r2SCAN predicts that N-site Cl in cubic hafnium(IV) nitride (I-43d) (1 in 16) (remark: doubtful) has an average distance from the dopant site to its 9 nearest neighbors of 2.658 Å and a change in average atomic volume of 7.343 %.

r2SCAN gives Ir-site Au (next to 3 In and 6 Y) in intermetallic Y3Ir2In4 (P-6) (16.7% Au) an average distance from the dopant site to its 9 nearest neighbors of 2.997 Å and a change in average atomic volume of 0.975 %.